DFT results

Crystal	Space group	Case	Theory	Result	experimental value
AlHSiO4	P2/m, no. 10	-	DFT-r2SCAN	D_calc 3.93 g/cm^3; energy relative to competing phases 145 meV/atom; E_coh 5.71 eV atom⁻¹	AlHSiO4 (pianlinite): density = 2.45 g/cm³
Ca4Ga2As2S3	R-3m, no. 166	neutral missing S atom, S-rich	DFT-r2SCAN	defect formation energy 5.33 eV	-
Pa3P4	I-43d, no. 220	-	DFT-r2SCAN	bulk modulus K 134 GPa	-
Ag6Be3Sn2MoTe11Cl	Cm, no. 8	-	r2SCAN+rVV10	heat of formation -0.15 eV atom⁻¹	-
AgCrP2S6	P2/c	-	r2SCAN+rVV10	maximum local magnetic moment 2.70 μB; saturation magnetization 0.00 T; energy advantage of parallel spin alignment over the best alternative arrangement -33 meV per magnetic atom	-
Bi4MgO8	P-1, no. 2	-	DFT-HSE06	calculated E_g (direct) 1.86 eV	-
TiMn2Co4Sb3	P3m1	-	DFT-r2SCAN	heat of formation -0.28 eV atom⁻¹	-
Cd3Be12PoTe14	Imm2, no. 44	-	DFT-r2SCAN	V/N 25.0 A^3/atom	-